{"formula": "InAlP2", "sg": "P-4m2", "case": "Ta on Al's site", "xc": "r²SCAN", "distance from the Ta atom to its nearest neighbour, P (charge +1) [Å]": 2.43, "displacement of the Ta atom from the lattice site (charge +1) [Å]": 0.01, "distance from the Ta atom to its nearest neighbour, P (charge 0) [Å]": 2.45, "displacement of the Ta atom from the lattice site (charge 0) [Å]": 0.01}